Calculated properties

Q: What does r2SCAN shifted to the HSE06 gap give for Bi4TaO8Cl [No. 123]?
A: The theoretical optical absorption onset relative to Eg is 0.42 eV, the threshold energy for direct absorption of 10 per micrometer is 4.34 eV, the optical absorption coefficient for vertical transitions at a wavelength of 589 nm is 0.00 per μm and the ideal solar cell efficiency for a 0.5 μm thick absorber with direct absorption only is 4.1 %.